DFT results

At the DFT-LDA level, MnRuRhGe in F-43m (-1% biaxial strain in the (001) plane) shows an atomic orbital magnetic moment (most magnetic element) of 0.043 μB, a total energy per atom referenced to zero strain of 2.591 meV/atom and an average in-plane stress (σ<sub>xx</sub> + σ<sub>yy</sub>)/2 (tensile > 0) of -3.073 GPa.